DFT results

Task: estimate the r2SCAN+rVV10 result for the etch step (*O)2(*SiF)SiF + F2(g) → (*O)2SiF2 + *SiF2 (F2 breaking the Si-Si dimer bond; O inserted in two of its back bonds) on Si(100)-(2×1):F with one F per dimer atom (1.18 nm² cell).
Answer: length of the new Si-F bond in the product (shorter of two) 1.56 Å and length of the new Si-F bond in the product (longer of two) 1.59 Å

Task: estimate the r2SCAN+rVV10 result for the etch step (*O)3SiF + FNO(g) → (*O)2SiF2 + *ONO (FNO breaking the Si-O back bond) on hydroxylated low-cristobalite SiO2(101) with 4.9 non-geminal silanols per nm² (1.63 nm² cell).
Answer: length of the newly formed Si-F bond in the product 1.57 Å and length of the newly formed O-N bond in the product 1.57 Å